Computed values

| Compound | Method | Rh-C distance in the transition state (breaking bond) [Å] | Magnitude of the transition state's imaginary frequency (rigid slab) [cm-1] | Net Bader charge on the adsorbate in the transition state [e] | Zero-point correction to the forward barrier [eV] |
|---|---|---|---|---|---|
| the reaction Rh(cyclo[CH2CHCHCHCHCH])(EtCp)* → Rh(EtCp)* + cyclo[CH2CHCHCHCHCH]* on Rh(211) | rev-vdW-DF2 | 3.18 | 92 | -0.19 | -0.01 |